We ran vdW-DF2 on a neutral Au vacancy in Ba2Au (I4/mmm) (27-atom host supercell) and found that its density of states within about 0.4 eV of the Fermi level is 1.030 states/eV per atom. We ran GGA-PBEsol on a neutral Sr vacancy in Ba3SrAu4 (Im-3m) (32-atom host supercell) and found that its density of states within about 0.4 eV of the Fermi level is 0.678 states/eV per atom.